formula, symmetry, case, measured, theory, remark, result
HfMo2ReS8, P3m1, -3% uniaxial strain along [0001], -, PBE+D3(BJ), -, ⟨ε⊥⟩ 0.161 %
ZnSiN2, "R-3m, rhombohedral", -, -, PBEsol, without LO-TO splitting, highest-frequency Γ mode without LO–TO splitting 722 cm^-1
Pt3NiTi2Si2, "Pm, monoclinic", -, -, PBE, -, density of states within about 0.2 eV of the Fermi energy 0.677 states/eV per atom
Hf2ZrVO8, "Cmmm, orthorhombic", -, -, vdW-DF, -, average volume per atom 12.5 Å³ per atom
V3Pd12Ga, "P-6m2, hexagonal", -, -, PBE, -, "computed band gap on the k-point mesh, which may exceed the true gap (0 if below 0.1 eV) 0.00 eV"
2H-WSe2, P63/mmc, -, WSe2 (P63/mmc): Young's modulus 258.6 GPa (monolayer), rev-vdW-DF2, -, Voigt–Reuss–Hill shear modulus 37.24 GPa; polycrystalline Young's modulus (Hill) 89.52 GPa; single-crystal elastic constant C11 191.3 GPa; single-crystal elastic constant C12 38.34 GPa; single-crystal elastic constant C13 11.04 GPa
InGa3Al2N6, Cm, +1% uniaxial strain along [010], -, RPBE, -, hole conductivity effective mass (directional harmonic mean) 0.625 m_e
antiperovskite Cr3GaN, Pm-3m, -, -, PBE, -, average volume per atom 11.2 Å³ per atom